Calculated properties

Crystal; Space group; Theory; Result
Tl2ZrSe3; P21/m; r2SCAN+rVV10; "electron mass (along b) 0.42 m_e; electron mass (at 2° from [10−1]) 2.2 m_e; electron mass (at 17° from [101]) 20 m_e"
Ca2AuN; R3m; r2SCAN meta-GGA; "electron mass (in the ab plane) 0.14 m_e; electron mass (along c) 1.1 m_e"
CdTiO3 (cadmium metatitanate); Pmc21; r2SCAN meta-GGA; "electron mass (along a) 1.1 m_e; electron mass (along c) 1.4 m_e; electron mass (along b) 1.4 m_e"
AlNb4Te8; R3m; r2SCAN+rVV10; "electron mass (in the ab plane) 1.0 m_e; electron mass (along c) 1.8 m_e"
GeV2O6; P-1; r2SCAN+U; "electron mass (at 22° from a) 0.84 m_e; electron mass (at 24° from the normal to the ab plane) 1.4 m_e; electron mass (at 10° from the normal to the ac plane) 4.0 m_e"
Li2Cu2PuS4; C2/m; r2SCAN meta-GGA; "electron mass (along b) 3.4 m_e; electron mass (at 5° from the normal to the bc plane) 4.5 m_e; electron mass (at 5° from c) 26 m_e"
CeMoO4Br; Pc; r2SCAN+U; "electron mass (along c) 2.0 m_e; electron mass (along b) 6.2 m_e"
AuSb2H4F16; P-1; r2SCAN+rVV10; electron mass (at 3° from a) 11 m_e
(N2H6)(HPO3F)2; C2/c; r2SCAN+rVV10; "electron mass (at 2° from c) 0.58 m_e; electron mass (along b) 0.59 m_e; electron mass (at 2° from the normal to the bc plane) 1.2 m_e"
CsRbYb2Bi2; P4mm; r2SCAN+rVV10; "electron mass (in the ab plane) 0.43 m_e; electron mass (along c) 0.54 m_e"
C15H13ClO4; P-1; r2SCAN+rVV10; "electron mass (at 5° from b) 2.7 m_e; electron mass (at 11° from a) 6.4 m_e; electron mass (at 3° from the normal to the ab plane) 36 m_e"
RbTl2VCl5; Immm; r2SCAN+U+rVV10; "electron mass (along a) 1.4 m_e; electron mass (along b) 2.3 m_e; electron mass (along c) 2.3 m_e"
TlAgCd2Cl8; P2/m; r2SCAN+rVV10; "electron mass (at 6° from [10−1]) 0.54 m_e; electron mass (along b) 0.71 m_e; electron mass (at 9° from [101]) 0.79 m_e"
CaLa4Si3O13; P63; r2SCAN meta-GGA; "electron mass (in the ab plane) 4.7 m_e; electron mass (along c) 5.4 m_e"
K3CuPd2F9; C2/m; r2SCAN meta-GGA; "electron mass (along b) 1.6 m_e; electron mass (along c) 2.2 m_e"
LaHI2; R3m; r2SCAN+rVV10; "electron mass (in the ab plane) 1.8 m_e; electron mass (along c) 2.5 m_e"
PaI4F; I4/m; r2SCAN+rVV10; electron mass (along c) 24 m_e
RbInP2Se7; C2; r2SCAN+rVV10; "electron mass (at 4° from [101]) 0.60 m_e; electron mass (at 13° from [10−1]) 0.96 m_e; electron mass (along b) 2.1 m_e"
Tb2O3 (diterbium trioxide); C2/m; r2SCAN meta-GGA; "electron mass (at 16° from [10−1]) 0.78 m_e; electron mass (along b) 1.5 m_e; electron mass (at 11° from [101]) 1.5 m_e"
Rb2B10O14(OH)4·H2O; P-1; r2SCAN meta-GGA; "electron mass (at 9° from a) 0.53 m_e; electron mass (at 9° from b) 0.56 m_e; electron mass (at 4° from the normal to the ab plane) 0.63 m_e"
AcCoSbO6; C2; r2SCAN+U; "electron mass (at 16° from the normal to the bc plane) 14 m_e; electron mass (at 16° from c) 37 m_e; electron mass (along b) 38 m_e"
BaMo(AsO4)2; P-3; r2SCAN+U; electron mass (in the ab plane) 34 m_e
Rb2InPuCl6; P21/c; r2SCAN+rVV10; "electron mass (at 3° from the normal to the ab plane) 21 m_e; electron mass (along b) 21 m_e; electron mass (at 3° from a) 32 m_e"
GdSiO; R-3m; r2SCAN meta-GGA; "electron mass (in the ab plane) 0.46 m_e; electron mass (along c) 1.6 m_e"